Computed values

1. O vacancy with added 2 H near the interface of HfO2/SiO2 on Si0.75Ge0.25(001) strained to Si, within the amorphous SiO₂ network, 0.1 Å beyond interface 1, where the upper (001) surface of Si₀.₇₅Ge₀.₂₅ joins it: TASK (remark: one site in one model; a metastable level in HSE06; the passivant doesn't stay bonded at the defect; its depth differs with its charge; the same calculation in HSE06 missed its lab check) Fermi level position above the Si₀.₇₅Ge₀.₂₅ VBM where the stable charge state changes between +2 and +1 0.01 eV
2. SiO2 on Si0.75Ge0.25(001) strained to Si, Si dangling bond (backed by two Si and one Ge, a model of the Pb1 centre) near the interface, 1.0 Å into the Si0.75Ge0.25 from interface 1: HSE (remark: one site in one model; this method failed its lab check on Si and SiC) Fermi level position above the Si₀.₇₅Ge₀.₂₅ VBM where the stable charge state changes between 0 and -1 0.79 eV, E_C − E_t (0/-1, Si₀.₇₅Ge₀.₂₅) 0.13 eV, thermodynamic transition level ε(0/-1) relative to the valence band maximum of amorphous SiO₂ 4.53 eV, E_c − E(0/-1), amorphous SiO₂ 2.94 eV
3. interstitial H near the strained-Si₀.₇₅Ge₀.₂₅/Si(001) interface (pseudomorphic), Δz = 4.1 Å into Si from interface 1, 2 Si bonded in the +1 state, 1 Si in the -1 state: HSE (remark: one site in one model; its depth differs with its charge; this method missed its lab check) Fermi level position above the Si₀.₇₅Ge₀.₂₅ VBM where the stable charge state changes between +1 and -1 0.52 eV, E_C − E_t (+1/-1, Si₀.₇₅Ge₀.₂₅) 0.39 eV, Fermi energy relative to the Si VBM at which charge states +1 and -1 are equally stable 0.78 eV, E_CBM(Si) − ε(+1/-1) 0.34 eV